A neutral H vacancy (site 2 of 2) in CsSrGa4H4 (#10) (40-atom supercell, referenced to the pure elements) was studied in GGA-PBEsol, where its formation energy equals 0.7 eV. Within LDA, a neutral Te vacancy (next to 3 Cd and 1 Mg) in ordered Mg0.5Cd0.5Te (#156) (36-atom supercell, referenced to the pure elements) (remark: doubtful: it includes the strain energy of another functional's geometry) is found to have a formation energy of 3.2 eV. A neutral Li interstitial defect in ordered Ge0.125Si0.875 (#160) (silicon-rich, 32 atoms/cell) was studied in rev-vdW-DF2 (remark: doubtful: it includes the strain energy of another functional's geometry), where its formation energy equals 0.4 eV. A neutral Na vacancy in Na3OCl (#221) (35-atom supercell, referenced to the pure elements) was studied in BLYP (remark: doubtful: it includes the strain energy of another functional's geometry), where its formation energy equals 2.4 eV. Within vdW-DF-cx, a neutral Ti vacancy in α-TiNBr (24-atom supercell, referenced to the pure elements) (remark: doubtful: it includes the strain energy of another functional's geometry) is found to have a formation energy of 10.8 eV. A neutral H interstitial defect in AlN (nitrogen-rich, 48 atoms/cell) was studied in GGA-PBE (remark: doubtful: it includes the strain energy of another functional's geometry), where its formation energy equals 2.8 eV. A neutral Ba vacancy in BaAg2O2 (#141) (30-atom supercell, referenced to the pure elements) was studied in GGA-PBEsol, where its formation energy equals 6.2 eV. Within GGA-PBE, a neutral Y vacancy in YNbSi4 (#38) (30-atom supercell, referenced to the pure elements) is found to have a formation energy of 3.8 eV. A neutral N vacancy (site 2 of 2) in beta-Ge3N4 (#176) (nitrogen-rich, 28 atoms/cell) was studied in GGA-PBE, where its formation energy equals 2.3 eV. A neutral Se vacancy in LaCuOSe (#129) (32-atom supercell, referenced to the pure elements) was studied in GGA-PBE, where its formation energy equals 2.5 eV. A neutral V-on-Nb antisite in NbVN2 (Pmm2) (32-atom cell, from the pure elements) was studied in MACE-MPA-0 (machine-learned potential), where its formation energy equals 0.1 eV. A neutral Ti vacancy (site 3 of 3) in Ti5CP4 (#12) (30-atom supercell, referenced to the pure elements) was studied in optB88-vdW (remark: doubtful: it includes the strain energy of another functional's geometry), where its formation energy equals 3.9 eV. A neutral S vacancy in Zr2CS MAX phase (#194) (32-atom supercell, referenced to the pure elements) was studied in AM05 (remark: doubtful: it includes the strain energy of another functional's geometry), where its formation energy equals 4.1 eV. Within r²SCAN, neutral Se on the Te site in GeSb2Se2Te2 (#166) (28-atom supercell, referenced to the pure elements) (remark: doubtful: the cells may differ in a second way, such as a distortion that only some of them made, so their differences needn't come from the stated change) is found to have a formation energy of -0.1 eV. A neutral Nb vacancy in 1T-NbS2 (Nb-rich chemical potentials, 27 atoms per supercell, biaxial ε∥ = +1% in (0001)) was studied in r2SCAN+rVV10 (remark: doubtful: it includes the strain energy of another functional's geometry), where its formation energy equals 4.1 eV. A neutral W vacancy in TaWS4 (#187) (24-atom supercell, referenced to the pure elements) was studied in r²SCAN (remark: doubtful: it includes the strain energy of another functional's geometry), where its formation energy equals 6.3 eV. Within GGA-PBE, a neutral O vacancy (site 2 of 6) in Al3GaO6 (Cm) (40-atom cell, from the pure elements) is found to have a formation energy of 6.1 eV. A neutral K vacancy in K2OsBr6 (#225) (36-atom supercell, referenced to the pure elements) was studied in GGA-PBE (remark: doubtful: it includes the strain energy of another functional's geometry), where its formation energy equals 3.5 eV. A neutral Ga vacancy (site 1 of 2) in 3R-GaSe (Se-rich chemical potentials, 64 atoms per supercell, biaxial ε∥ = +2% in (0001)) was studied in PBE+D3(BJ), where its formation energy equals 1.3 eV. A neutral Sr vacancy in SrIrO3 (#63) (30-atom supercell, referenced to the pure elements) was studied in RPBE (remark: doubtful: it includes the strain energy of another functional's geometry), where its formation energy equals 5.1 eV. A neutral Au vacancy (next to 6 Ag and 6 Au) in Ag3Au5 (#139) (gold-rich, 32 atoms/cell) was studied in SevenNet-0 (machine-learned potential), where its formation energy equals 0.6 eV. Neutral S on the Te site in HfSTe (#156) (27-atom supercell, referenced to the pure elements) was studied in PBE+D3(BJ), where its formation energy equals -1.3 eV. A neutral Au vacancy in Au3Ag3Sn2 (#187) (24-atom supercell, referenced to the pure elements) was studied in GGA-PBE (remark: doubtful: it includes the strain energy of another functional's geometry), where its formation energy equals -0.3 eV. Within BLYP, a neutral C vacancy (6-fold site) in rhombohedral Al4C3 (#166) (C-rich chemical potentials, 28 atoms per supercell, biaxial ε∥ = -1.5% in (0001)) (remark: doubtful: it includes the strain energy of another functional's geometry) is found to have a formation energy of 3.2 eV.